When Zr6B3N2 [C2/m, no. 12] is calculated with MACE-MPA-0 (machine-learned potential), the E_f is -0.95 eV per atom. When Zr2TiCo3Cu6 intermetallic [Cmmm, no. 65] is calculated with PBEsol, the E_f is -0.18 eV per atom. We ran SCAN on V2Se3 [R-3c] (remark: doubtful: it includes the strain energy of another functional's geometry) and found that its E_f is -0.70 eV per atom. We ran PET-OMat-S (machine-learned potential) on SrBi2S4 [R3m] (R3m order with 10% unlike pairs) (remark: doubtful: it includes the strain energy of another functional's geometry) and found that its E_f is -0.71 eV per atom. We ran PET-OMat-S (machine-learned potential) on Mo4RhPt intermetallic [F-43m, no. 216] and found that its E_f is 0.16 eV per atom. We ran PBEsol on TaV5C4 [P4/m] and found that its E_f is -0.34 eV per atom. We ran r2SCAN on Ba2Cu3Se2Te2 [I4/mmm, no. 139] and found that its E_f is -0.81 eV per atom. When In6GaP7 (indium gallium phosphide) [R3, no. 146] is calculated with WC (remark: doubtful: it includes the strain energy of another functional's geometry), the E_f is -0.22 eV per atom. When Ba10N4SeS3 [P1] is calculated with PET-OMAD-S (machine-learned potential), the E_f is -1.14 eV per atom. When Ta4Se3S5 [Cm] (Cm order with 50% unlike pairs) is calculated with PET-MAD-S 1.6 (machine-learned potential) (remark: doubtful: it includes the strain energy of another functional's geometry), the E_f is -1.09 eV per atom. We ran r2SCAN on MgZnSn intermetallic [P63/mmc, no. 194] and found that its E_f is 0.00 eV per atom. When TiSi4C5 [R3m, no. 160] is calculated with PBEsol, the E_f is -0.19 eV per atom. We ran HSE06 on Mg4ZnCdSe6 (magnesium zinc cadmium selenide) [C2, no. 5] and found that its E_f is -1.11 eV per atom. When Pt2Ge3 [P63/mmc] is calculated with PET-OMat-S (machine-learned potential), the E_f is -0.39 eV per atom. We ran mBEEF on Ru6Al5Ge (ruthenium aluminum germanide) [Cmmm, no. 65] (remark: doubtful: it includes the strain energy of another functional's geometry) and found that its E_f is -0.78 eV per atom. We ran PBEsol on MgZr3C (magnesium zirconium carbide) [Pm-3m, no. 221] and found that its E_f is -0.38 eV per atom. When Cu3BiTe4 (copper bismuth telluride) [P-43m, no. 215] is calculated with SCAN (remark: doubtful: it includes the strain energy of another functional's geometry), the E_f is -0.06 eV per atom. We ran SevenNet-l3i5 (machine-learned potential) on dicobalt nitride [Pbcn, no. 60] and found that its E_f is 0.02 eV per atom. When In3AlSb4 [Pc] is calculated with HSE06, the E_f is -0.24 eV per atom. We ran SevenNet-l3i5 (machine-learned potential) on Hf2CoPd3Ge3 (hafnium cobalt palladium germanide) [Amm2, no. 38] (remark: doubtful: it relaxed to a cell whose proportions differ from the given one's by over 8%) and found that its E_f is -0.59 eV per atom. Measurements on NbS2 (phase not stated) find a formation enthalpy of -356 kJ/mol (298.15 K). We ran LDA on 2H-niobium disulphide [P63/mmc, no. 194] and found that its E_f is -1.25 eV per atom. When Ba3CaTi4O10 [I4/mmm] is calculated with HSE06, the E_f is -2.93 eV per atom. We ran RPA@r2SCAN on NiMoF6 (nickel molybdenum fluoride) [R-3, no. 148] and found that its E_f is -2.31 eV per atom. We ran PBEsol on VPbGe (vanadium lead germanide) [P3112, no. 151] and found that its E_f is 0.27 eV per atom. When CaPt2As (calcium platinum arsenide) [I-42d, no. 122] is calculated with PET-OMat-S (machine-learned potential), the E_f is -0.56 eV per atom. We ran r2SCAN on Hf3Cu intermetallic [P4/mmm, no. 123] and found that its E_f is -0.07 eV per atom. We ran mBEEF on Sr4AsBr5 [C2/m, no. 12] and found that its E_f is -2.24 eV per atom. When Ag7AuIn2Sb (silver gold indium antimonide) [Cm, no. 8] is calculated with LDA (remark: doubtful: it includes the strain energy of another functional's geometry), the E_f is -0.01 eV per atom. When CaFeSb2O6 [R3] is calculated with PBEsol, the E_f is -1.65 eV per atom. When Pb3Sn3S2Te4 [P4mm, no. 99] is calculated with vdW-DF2 (remark: doubtful: it includes the strain energy of another functional's geometry), the E_f is -0.38 eV per atom. We ran SOGGA on PdCo3B2 [Fmm2] (remark: doubtful: it includes the strain energy of another functional's geometry) and found that its E_f is -0.17 eV per atom. We ran PBEsol on CuGaCl4 (copper gallium chloride) [I-4, no. 82] and found that its E_f is -0.95 eV per atom.